Computed values

Compound, Symmetry, System, expt., Theory, Calculated band gap [eV]
ZnInAsTe, R3m, -, -, G0W0 with spin-orbit coupling, 0.94
chalcopyrite cadmium tin diphosphide, I4̄2d, -, "band gap 1.23 eV (77 K, direct, A transition, photoluminescence)", HSE06+D3, 1.38
Ag7Cd5Si4S16, P1, no spin, -, r2SCANh, 0.00
HgGa₄Sb₄Te, R3m, -, -, hybrid DFT (HSE06), 0.57
KCdGeAs2, P-1, -, -, DD-r2SCANH with spin-orbit coupling, 1.48
In3GaO6, Ia-3, -, -, hybrid DFT (HSE06), 2.75
Ta₂Sb₄O₁₁, P1̄, -, -, hybrid DFT (HSE06), 3.86
CuInGeSe4, I-4, -, CuInGeSe4 (tetragonal): band gap 1.26 eV, hybrid DFT (HSE06), 1.73
Lu₈CuGe₃O₂₀, P1, -, -, hybrid DFT (HSE06), 1.85
calcium hafnium oxide CaHf₁₅O₃₁, P1, -, -, hybrid DFT (HSE06), 4.90
P₄N₃Cl₁₁, R3, -, -, hybrid DFT (HSE06), 4.30
NaHg₂O₂I, P6₂22, -, -, DD-r2SCANH with spin-orbit coupling, 2.96